| Formula | Case | Functional | Remark | Result |
|---|---|---|---|---|
| the reaction NH3* → NH2* + H* on Mo(110) precovered with 2.3 (Cp) per nm² | 1.75 nm² cell | harmonic transition-state theory on r2SCAN+rVV10//rev-vdW-DF2 | the same calculation in rev-vdW-DF2 missed its lab check on clean surfaces' barriers; any barrier to entering the layer is left out | log₁₀ of the reaction probability per gas-surface collision at 300 °C, without blocking by the layer -0.4 |
| reaction RhCp(CO)2* → Rh(cyclo[CCHCHCHCH])(CO)2* + H* on Rh(111) precovered with 1.3 (Cp) per nm² | slab area 1.57 × 10⁻¹⁴ cm² per cell | harmonic transition-state theory on optB88-vdW//rev-vdW-DF2 | the same calculation in rev-vdW-DF2 missed its lab check on clean surfaces' barriers; the barrier may be too high, as the path starts above the reactants' lowest state; may be too fast, as any rise to the separated fragments isn't counted | log₁₀ of the reaction probability per gas-surface collision at 300 °C, without blocking by the layer 0.0 |
| reaction Ru(acac)2(CO)2* → Ru(acac)(CO)2* + acac* on Ru(0001) precovered with 1.3 acac per nm² | 1.59 nm² cell, acac: acetylacetonate | harmonic transition-state theory on RPBE//rev-vdW-DF2 | the barrier may be too high, as the path starts above the reactants' lowest state; any barrier to entering the layer is left out; the saddle is mainly another motion than the bond's breaking; may be too fast, as any rise to the separated fragments isn't counted | log₁₀ of the reaction probability per gas-surface collision at 300 °C, without blocking by the layer -22.2 |
| reaction SiH2Cl2* → SiH2Cl* + Cl* on Si-terminated C54-TiSi2(111) precovered with 10.3 Cl per nm² | slab area 1.36 × 10⁻¹⁴ cm² per cell | harmonic transition-state theory on rev-vdW-DF2 | this method missed its lab check on clean surfaces' barriers; the layer has a lower arrangement that the search missed; the surface itself rearranges; counts from the reactant's rearranged layer; may include a further rebuilding of the surface; only an estimate, as no saddle converged | log₁₀ of the reaction probability per gas-surface collision at 300 °C, without blocking by the layer -29.3 |
| decomposition of Si<sub>3</sub>H<sub>8</sub>* to SiH<sub>3</sub>SiH<sub>2</sub>SiH<sub>2</sub>* + H* over silicon-terminated tetragonal MoSi<sub>2</sub>(112) with preadsorbed oxygen (12.1 atoms/nm²) | slab area 1.24 × 10⁻¹⁴ cm² per cell | harmonic transition-state theory on optB88-vdW//rev-vdW-DF2 | the same calculation in rev-vdW-DF2 missed its lab check on clean surfaces' barriers; the layer has a lower arrangement that the search missed; the surface itself rearranges; may include a further rebuilding of the surface; any barrier to entering the layer is left out; the saddle is mainly another motion than the bond's breaking | log₁₀ of the reaction probability per gas-surface collision at 300 °C, without blocking by the layer -5.6 |
| reaction Al(CH3)3* → Al(CH3)2* + CH3* on Al-terminated θ-CuAl2(001) precovered with 2.2 hfac per nm² | 1.83 nm² cell, hfac: hexafluoroacetylacetonate | harmonic transition-state theory on r2SCAN+rVV10//rev-vdW-DF2 | the same calculation in rev-vdW-DF2 missed its lab check on clean surfaces' barriers; the surface itself rearranges; counts from the reactant's rearranged layer; the search may have missed a lower arrangement of the layer; may be too fast, as any rise to the separated fragments isn't counted | log₁₀ of the reaction probability per gas-surface collision at 300 °C, without blocking by the layer -5.5 |
| the reaction C2H2* → 2 CH* on Ir(111) precovered with 3.9 C per nm² | 1.03 nm² cell | harmonic transition-state theory on RPBE//rev-vdW-DF2 | the search may have missed a lower arrangement of the layer; the barrier may be far too high, as the top wasn't joined to the reactant; any barrier to entering the layer is left out; no saddle, as the path falls straight to the products | log₁₀ of the reaction probability per gas-surface collision at 300 °C, without blocking by the layer 0.0 |
| the reaction AlClI2* → AlI2* + Cl* on Al/Co-terminated CoAl(110) | - | harmonic transition-state theory on optB88-vdW//rev-vdW-DF2 | the same calculation in rev-vdW-DF2 missed its lab check on barriers | log10 of the reactive sticking probability at 300 °C 0.0 |
| reaction Al(CH3)3* → Al(CH3)2* + CH3* on Al/Ni-terminated NiAl(110) precovered with 1.2 iPr-amd per nm² | 1.64 nm² cell, iPr-amd: N,N'-diisopropylacetamidinate | harmonic transition-state theory on RPBE//rev-vdW-DF2 | the saddle has no imaginary mode on a rigid slab; may be too fast, as any rise to the separated fragments isn't counted | log₁₀ of the reaction probability per gas-surface collision at 300 °C, without blocking by the layer -19.7 |
| Si<sub>3</sub>H<sub>8</sub>(ads) → SiH<sub>3</sub>SiH<sub>2</sub>SiH<sub>2</sub>(ads) + H(ads) on Ni-terminated δ-Ni<sub>2</sub>Si(100) (axes b < a < c) | - | harmonic transition-state theory on optB88-vdW//rev-vdW-DF2 | the same calculation in rev-vdW-DF2 missed its lab check on barriers; the barrier may be too low, as DFT didn't follow the whole path; it probably has a faster way to split | log10 of the reactive sticking probability at 300 °C 0.0 |
| the reaction AlH2(EtCp)* → AlH2* + (EtCp)* on Al/Ir-terminated IrAl(110) | - | harmonic transition-state theory on r2SCAN+rVV10//rev-vdW-DF2 | the same calculation in rev-vdW-DF2 missed its lab check on barriers; the path may rise further; only an estimate, as no saddle converged | log10 of the reactive sticking probability at 300 °C 0.0 |
| the reaction SiBrI3* → SiBrI2* + I* on Si-terminated TaSi2(10-12) | - | harmonic transition-state theory on RPBE//rev-vdW-DF2 | - | log10 of the reactive sticking probability at 300 °C -10.1 |